Calculated properties

BaSrZr<sub>2</sub>O<sub>6</sub> [P4/mmm], P4/mmm order with 67% unlike pairs by DFT-PBEsol (remark: doubtful: it includes the strain energy of another functional's geometry) → relative energy vs. Imm2 ordering 16.94 meV atom⁻¹
Al2GaP3 [Cm] by DFT-PBEsol → relative energy vs. Imm2 ordering -0.256 meV atom⁻¹
MgZn<sub>2</sub>S<sub>3</sub> [Cm], Cm order by DFT (LDA) → relative energy vs. Imm2 ordering 4.340 meV atom⁻¹
Ga<sub>2</sub>AlN<sub>3</sub> [Cm] by DFT-PBEsol (remark: doubtful: it includes the strain energy of another functional's geometry) → relative energy vs. Imm2 ordering 3.106 meV atom⁻¹
MgZn<sub>2</sub>O<sub>3</sub> [Cm] by DFT-PBE (remark: doubtful: it includes the strain energy of another functional's geometry) → relative energy vs. Imm2 ordering 0.761 meV atom⁻¹
Al<sub>3</sub>P<sub>2</sub>As [Cc] by PBE0 (remark: doubtful: it includes the strain energy of another functional's geometry) → relative energy vs. Imm2 ordering -0.343 meV atom⁻¹
In<sub>2</sub>GaAs<sub>3</sub> [Cc] by HSEsol (remark: doubtful: it includes the strain energy of another functional's geometry) → relative energy vs. Imm2 ordering -2.642 meV atom⁻¹
In<sub>2</sub>Ga<sub>2</sub>AlP<sub>5</sub> [F222] by PBEsol+D3(BJ) (remark: doubtful: it includes the strain energy of another functional's geometry) → relative energy vs. Imm2 ordering -2.800 meV atom⁻¹